At the hybrid DFT (HSE06) level, La3IrO6 (Ia-3) shows a calculated smallest direct band-gap energy E_g,dir of 1.87 eV and a density ρ of 7.28 g/cc.

At the hybrid DFT (HSE06) level, triclinic Al17Gd8Lu4N3O45Si3 (No. 1) shows a calculated smallest direct band-gap energy E_g,dir of 4.90 eV and a calculated electronic band gap E_g with SOC included of 4.89 eV.

At the hybrid DFT (HSE06) level, tetragonal GaKSb4Se12Si2 (No. 112) shows a calculated smallest direct band-gap energy E_g,dir of 2.43 eV and a calculated electronic band gap E_g with SOC included of 2.38 eV.

According to hybrid DFT (HSE06), triclinic O7Ta2Ti (No. 2) has a calculated smallest direct band-gap energy E_g,dir of 4.05 eV, a density ρ of 6.53 g/cc and an energy above the lowest-energy combination of other phases of 0 meV/atom.

According to hybrid DFT (HSE06), monoclinic MoNaO6ScSr (No. 7) has a calculated smallest direct band-gap energy E_g,dir of 3.26 eV and a calculated electronic band gap E_g with SOC included of 3.23 eV.

According to hybrid DFT (HSE06), Cs2SnF4 (Pmmn) has a calculated smallest direct band-gap energy E_g,dir of 4.86 eV and a calculated electronic band gap E_g with SOC included of 4.68 eV.

At the hybrid DFT (HSE06) level, cubic B2N8Zn9 (No. 198) shows a calculated smallest direct band-gap energy E_g,dir of 1.74 eV.

According to DFT (r2SCAN), tetragonal As2SiZn (No. 115) has a calculated smallest direct band-gap energy E_g,dir of 0.57 eV. Experimentally, As2SiZn (I-42d) has a smallest direct gap of 2.13 eV (300 K, A transition, electroreflectance).